Calculated properties

amorphous SiBCN with 8% H (modelled as Si28B24N54C8H10), reaction B-C + H2O → B-OH + H-C of one molecule with one B-C bond, at one 1.61 Å bond picked as typical, with the attacked B bonded to 2 N and 1 C, and the leaving C to 1 B and 3 Si at angles of 102°, 110° and 132° to the bond, with the molecule beside it, before it reacts
functional: r²SCAN+rVV10
remark: the glass is a bond-switching model
distance from the attacked B to the leaving C: 1.61 Å
distance from the attacked B to the molecule's O: 3.26 Å
distance from the molecule's O to the transferred H: 0.97 Å
distance from the leaving C to the transferred H: 4.04 Å